1. w-aluminum nitride, missing N atom (V_N), charge -2, spin 1/2, about Cs symmetry, nucleus: Al with 4 N at 1.87 to 1.91 Å, 3.35 Å from the atom with the most spin, mean of 2 alike: DD-PBE0 on HSE06 geometries (remark: the isotropic part lacks core polarization) ²⁷Al Fermi contact coupling A_iso 13.1 MHz, b(²⁷Al) = (A_∥ − A_iso)/2 0.86 MHz
2. Ga₂O₃ in the amorphous phase, Ga atom (bonded to 4 O; 3.85 Å from the defect) at an O vacancy (charge +2; the missing O was bonded to 3 Ga; nearest metals Ga at 1.9 Å, Ga at 2.1 Å, Ga at 2.3 Å, Ga at 3.0 Å and Ga at 3.1 Å): HSE06 on r2SCAN geometries (remark: such values missed their lab check; a learned potential made the glass; includes a lasting rearrangement of the glass) C_Q(⁷¹Ga) 22.6 MHz
3. Ag at the Σ13 (320)[001] symmetric tilt grain boundary in fcc Cu, one solute atom per 0.69 nm²: RPBE (remark: the same calculation in r2SCAN missed its lab check) min E_seg vs. substitutional solute in bulk Cu (E_seg < 0: segregation favored) -0.56 eV
4. In solute atom at a CSL interface of Cu(111) and Ru(0001), one solute atom per 0.72 nm², matched at 13:12 surface cells, rotated by 16.1°, Ru strained by -2.7% and -2.7%: PBEsol (remark: the same calculation in r2SCAN missed its lab check; an idealized interface, with no sites tried inside the Ru; the conductor would break within itself first) change in ideal work of separation per segregant atom, Rice-Wang thermodynamic model, segregant on the Ru fracture surface (negative if embrittling) -0.75 eV
5. gaseous YI, name: yttrium monoiodide: r2SCAN-D4//ωB97X-D3(BJ) (remark: not checked against measurements) vertical IP 5.95 eV, adiabatic IE 5.98 eV, adiabatic EA 1.25 eV
6. Zr–N bond cleavage in Zr(OH)₃-NH₂ (a cluster model of an oxidized zirconium nitride surface) by HCl in aqueous solution, 3 further explicit waters, etchant at 1 mol/L, its parts already together, a path on which the metal first binds the new group: ωB97M-V/C-PCM//B3LYP-D4 (remark: this method missed its lab check; the change with temperature is unreliable; the metal has fewer neighbors than in many solids, so may react far more easily than its film; the metal may hold too few waters; ωB97M-V's barriers on metals are below measured ones) lg(k/s⁻¹) per bond from Eyring theory at 80 °C and c(preassociated etchant) = 1 mol/L 2.5
7. SiH₃SiH₂SiH₂* decomposition to SiH₃SiH₂* + SiH₂* on an Si-terminated MnP-type RhSi(011) slab with axes labelled so that b < a < c: harmonic transition-state theory on RPBE//rev-vdW-DF2 (remark: an adsorbate has partly split; the saddle has no imaginary mode on a rigid slab) log10 of the reverse rate constant in s⁻¹ at 300 °C, per site at unit coverages 2.7
8. gas-phase ion-pair formation e⁻ + InMe2(OMe) → InMe2⁺ + OCH3⁻ + e⁻: PBE0-D3(BJ)//ωB97X-D3(BJ) (remark: not checked against measurements) thermochemical threshold at 0 K 7.60 eV
9. PZT 50/50 (space group R3m, rhombohedral), interstitial N (Nᵢ): r2SCAN with HSE06 band edges (remark: a lower state may be missing; a further charge may be stable) maximum stable charge state, q_max 3 e
10. clean Si(111)-2×2 with adatoms, band of the symmetric Sn-H stretch of SnH3 bonded to Si (one mode per cell) at the reacting site after the step SnH4(g) → SnH3* + H* (at an adatom and the nearest rest atom (bare Si and bare Si)), 1.5 nm² cell: r2SCAN+rVV10 (remark: the product may have lower forms) harm. freq. 1893 cm^-1, anharmonic wavenumber ν̃_anh (Morse approximation) 1828 cm^-1, harmonic wavenumber after deuteration (H → D) 1341 cm^-1
11. 6-cation-layer unsupported (110) slab of anatase TiO₂ (space group I41/amd), bare: HSE06 on r2SCAN+rVV10 geometries (remark: not checked against measurements; the k-mesh can miss a band edge) mean electron affinity χ of the two faces, referenced to the bulk conduction band minimum 4.21 eV
12. threefold-coordinated Ge atom with one dangling bond and three Ge neighbours, near the interface between GeO₂ and Ge(001), 1.4 Å into the Ge from interface 2: TASK (remark: one site in one model; the same calculation in HSE06 failed its lab check on Si and SiC) effective correlation energy U for defect charge q = 0 0.74 eV
13. amorphous HfO₂ with 6.7 OH groups/nm², surface Hf atom (bonded to 6 O, and to N of the adsorbate; 3.3 Å below the adsorbate-free surface's top heavy atom) beside intact adsorbed N2H4, coverage 0.84 per nm²: HSE06 ΔSCF on r2SCAN+rVV10 geometries (remark: its lab check passed, but had no case like this; one small patch, and a learned potential made the glass; its calibration, in a metal, may not carry over; less sure for a transition metal in a compound) binding energy E_b of the hafnium 4f7/2 level with respect to the vacuum level of the surface without adsorbates (calibrated to one measured line) 20.79 eV
14. reaction AlH₂* + CuI* → AlH₂I* + Cu* on the Al-terminated θ-CuAl₂(001) surface: harmonic transition-state theory on rev-vdW-DF2 (remark: this method missed its lab check on barriers; the surface itself rearranges) base-10 logarithm of the per-site forward rate constant in s⁻¹ at 200 °C and unit coverages 6.8, base-10 logarithm of the per-site forward rate constant in s⁻¹ at 300 °C and unit coverages 7.7, base-10 logarithm of the per-site forward rate constant in s⁻¹ at 400 °C and unit coverages 8.4, log10 of the reverse rate constant in s⁻¹ at 300 °C, per site at unit coverages 10.6
15. gaseous PbI3: PBE0-D3(BJ) d(Pb-I), centre to ligand 2.811 Å, intrinsic atomic orbital (IAO) charge of the central Pb atom 0.50 e, Q_Bader of the central Pb 0.94 e
16. hafnon (hafnium orthosilicate), interstitial H next to P substituting for Si (Hᵢ–P_Si), charge -2, C1 symmetry, local vibrational mode: the 2nd highest of 2, a bend or wag of H across its bonds to Si and Si: HSE06 at r2SCAN's lattice (remark: the structure may be metastable in r2SCAN) harm. freq. 1382 cm^-1
17. amorphous Al₂O₃ with 7.2 OH groups/nm², F atom (in a molecule with no bond to the surface; bonded to S; F-S 1.55 Å; one of 2 alike) of intact adsorbed SF4, coverage 0.90 per nm²: PBEsol ΔSCF on r2SCAN+rVV10 geometries (remark: not checked against measurements; one small patch, and a learned potential made the glass; the surface is metastable, as it has a lower form; partly dissociated, with a bond stretched by over 18%; at best metastable, as a reacted form is lower; less sure, as electrons probably drifted into a level that the hole pulls down) E_B(F 1s) − E_B(F 1s of gaseous SF₄, site bonded to S at 1.56 Å) -0.59 eV
18. amorphous In-Ga-Zn-O (In:Ga:Zn = 1:3:6), Zn atom (bonded to 4 O at 1.89 to 2.03 Å) (the lower in coupling of 2 such), defect-free, quenched sample 3: LAK on r2SCAN geometries (remark: such values missed their lab check; a learned potential made the glass) C_Q(⁶⁷Zn) -22.3 MHz
19. an O vacancy holding one H in amorphous In-Ga oxide (In:Ga = 1:5): HSE06 (relaxed in HSE06) (remark: a learned potential made the glass; not checked against measurements; leaves out levels buried in the valence band; some of its traps are shallow in r2SCAN, and may ionise in a larger cell) standard deviation over sites of the occupied Kohn-Sham defect level, charge -1 0.35 eV
20. InGaZnO₄ (amorphous, low density, 5.53 g/cm³), Zn atom (bonded to 4 O; 2.53 Å from the defect) at interstitial H (charge -1; as a hydroxyl; nearest metals Ga at 2.4 Å, Ga at 2.5 Å, Zn at 2.5 Å, Zn at 2.7 Å and In at 2.9 Å): HSE06 on r2SCAN geometries (remark: such values missed their lab check; a learned potential made the glass; metals trap two of the electrons, and in HSE06 such forms are almost never as stable as charge +1; includes a lasting rearrangement of the glass) C_Q(⁶⁷Zn) 17.7 MHz
21. the gas-phase dissociative ionization e⁻ + GeMeF2 → GeMeF⁺ + F + 2 e⁻: B2GP-PLYP-D3(BJ)//ωB97X-D3(BJ) (remark: not checked against measurements) thermochemical threshold at 0 K 12.86 eV
22. Pd₂Be (space group I4/mmm, tetragonal), r2SCAN structure: r2SCAN + SOC ρ₀λ product along a (constant mean free path approximation) 8.73 ×10⁻¹⁶ Ω m², (ρ₀λ)_c, constant mean free path 10.1 ×10⁻¹⁶ Ω m², constant-mean-free-path ρλ (harmonic mean over the three principal axes) 9.14 ×10⁻¹⁶ Ω m²
23. molybdenum (space group Im3̄m, cubic), hafnium on the molybdenum sublattice at the γ_us configuration for (110) slip by 1/2[11̄1]: RPBE on r2SCAN geometries (remark: not checked against measurements) ΔE_seg (site adjacent to the fault plane, nearest position, negative = segregation favored) -0.168 eV
24. β-Si3N4(0001) with 6.0 NH2 and 6.0 NH per nm², recoil ejection of Si(NH2) from the surface, kick along the outward normal to the group Si(NH2) as a whole, which has 3 Si-N bonds to the surface and whose Si lies 2.27 Å below the highest atom, 1.50 nm² cell at 0 K, one trajectory after a recoil of 22.62 eV: r2SCAN molecular dynamics out-of-plane translational kinetic energy of the Si(NH₂) group at time 5.4 fs 20.27 eV, out-of-plane translational kinetic energy of the Si(NH₂) group at time 10.84 fs 16.06 eV, out-of-plane translational kinetic energy of the Si(NH₂) group at time 17.65 fs 11.25 eV, out-of-plane translational kinetic energy of the Si(NH₂) group at time 25.56 fs 7.88 eV, out-of-plane translational kinetic energy of the Si(NH₂) group at time 35.01 fs 5.75 eV, out-of-plane translational kinetic energy of the Si(NH₂) group at time 45.03 fs 4.41 eV